{"compound": "vacuum-separated ZrO2 (111) slab containing 10 cation planes and constructed from the non-centrosymmetric orthorhombic structure (space group Pca2_1)", "system": "bulk polarization along c, pristine surfaces", "method": "one-shot HSE06 on r²SCAN+rVV10 orbitals and geometries", "remark": "not checked against measurements; includes the effect of the field from its faces' net charge", "surface excess energy per unit area relative to the parent crystal, averaged over both sides [J m⁻²]": 1.373, "energy with respect to the bulk monoclinic (P21/c) phase [meV per cation]": 258.4}